Computed values

r²SCAN predicts that Ag2 K2 S4 Th1 (C2/m) (remark: doubtful) has a harmonic average of the effective mass of holes over crystal directions of 0.909 mₑ.

r²SCAN gives F6 Fe1 Li1 (R-3) (remark: doubtful) a harmonic average of the effective mass of holes over crystal directions of 6.593 mₑ.

TASK gives H2 Se1 Zr1 (R3m) a harmonic average of the effective mass of holes over crystal directions of 1.744 mₑ.

r²SCAN predicts that MgZnSe2 (R3m) has a harmonic average of the effective mass of holes over crystal directions of 0.379 mₑ.

rMS-RPBEl gives C2 Si1 Ti1 (P63mc) a harmonic average of the effective mass of holes over crystal directions of 0.666 mₑ.

PBEsol+D3 predicts that CsKTe (F-43m) (remark: doubtful) has a harmonic average of the effective mass of holes over crystal directions of 2.593 mₑ.

LDA gives PbGe4SSe4 (R3m) (remark: doubtful: the gap is so narrow that the bands may be inverted) a harmonic average of the effective mass of holes over crystal directions of 0.191 mₑ.

r2SCAN+D3(BJ) predicts that B2 S3 (Cmc21) has a harmonic average of the effective mass of holes over crystal directions of 0.471 mₑ.

HSE12s gives Cu4 Li1 Na3 S4 (C2/m) a harmonic average of the effective mass of holes over crystal directions of 0.370 mₑ, a highest Γ-point phonon frequency of the simulation cell of 334.0 cm^-1 and an excess enthalpy over a mechanical mixture of P63/mmc NaCuS and P63/mmc LiCuS of 7.881 meV per atom.

r2SCAN+D3(BJ)-ATM gives B2 C8 Hg1 N8 (P-3m1) (remark: doubtful) a harmonic average of the effective mass of holes over crystal directions of 3.547 mₑ.

SG4 gives Ca2 Cl1 F1 H4 Rb2 (I4/mmm) a harmonic average of the effective mass of holes over crystal directions of 0.793 mₑ.

LDA gives K1 Rh1 S2 (P-3m1) a harmonic average of the effective mass of holes over crystal directions of 1.273 mₑ.

r2SCAN+D3(BJ)-ATM predicts that Ca6 S5 Se1 (C2/m) has a harmonic average of the effective mass of holes over crystal directions of 0.504 mₑ.

r2SCAN+D3(BJ) gives Mg2Ga2S2Se3 (P-3m1) a harmonic average of the effective mass of holes over crystal directions of 0.567 mₑ.

GGA-PBEsol gives As2 Cs5 Cu1 (R-3m) a harmonic average of the effective mass of holes over crystal directions of 0.710 mₑ, a GH of 6.39 GPa, a Hill-averaged Young's modulus of 17.01 GPa, an elastic stiffness constant C11 of 30.67 GPa, an elastic stiffness constant C12 of 13.96 GPa and an elastic stiffness constant C13 of 4.99 GPa.

rMGGAC gives ordered MgS0.2Te0.8 (I-4m2) a harmonic average of the effective mass of holes over crystal directions of 0.617 mₑ.